Simulation summary

compound	space group	functional	mean Bader basin volume (Hf) [Å³]	mean Bader basin volume (Rh) [Å³]	mean Bader basin volume (Ir) [Å³]	mean Bader basin volume (Bi) [Å³]
Hf₂RhIrBi₂	Pm, no. 6	DFT-r2SCAN	15.3	22.6	25.7	26.1